| crystal | symmetry | method | computed electronic band gap [eV] |
|---|---|---|---|
| hexagonal CrCoGe | P-62m, No. 189 | GGA-PBE | 0.00 |
| delafossite LaCuO<sub>2</sub> | - | r2SCAN+rVV10 | 2.69 |